crystal & space group & case & theory & remark & defect formation energy [eV] \\
\hline
AuPd2RhMg4 & R-3m & neutral vacancy on the Au sublattice, 32-atom supercell, referenced to the pure elements & PET-MAD-S 1.6 (machine-learned potential) & - & 1.3 \\
ilmenite MnCoO3 & - & neutral Li in an interstitial position, 40-atom supercell, referenced to the pure elements & DFT (r2SCAN) & doubtful & -1.4 \\
filled skutterudite Fe4ThP12 & - & neutral antisite Th on the Fe sublattice, 34-atom supercell, referenced to the pure elements & TM & doubtful: it includes the strain energy of another functional's geometry & 6.5 \\
Ir5W4Ta & P4/mmm & neutral vacancy on the Ta sublattice, 40-atom supercell, referenced to the pure elements & DFT (r2SCAN) & doubtful & 3.0 \\